According to PBEsol, boundary diffusion of C in hcp Ru along the (112̄2)[11̄00] symmetric tilt boundary (remark: the same calculation in r2SCAN missed its lab check) has a migration barrier of the interstitial C (along [1-100]) of 2.06 eV and a migration barrier of the interstitial C (along [11-2-3]) of 1.81 eV.
According to PBEsol, C diffusion along the Σ5 (001) twist grain boundary in bcc Mo (remark: the same calculation in r2SCAN missed its lab check) has a migration barrier of the interstitial C (along [310]) of 1.92 eV and a migration barrier of the interstitial C (along [-130]) of 1.92 eV.